- clean Mo(110) surface, reaction IiPr → C9H15N2* + H* (by C-H scission; IiPr = 1,3-diisopropylimidazol-2-ylidene), 1.12 nm² periodic slab model: r²SCAN+rVV10 partial charge of the reacting Mo atom at the transition state from Bader analysis 0.25 e, partial charge of the reacting C atom at the transition state from Bader analysis -0.23 e, partial charge of the reacting H atom at the transition state from Bader analysis -0.17 e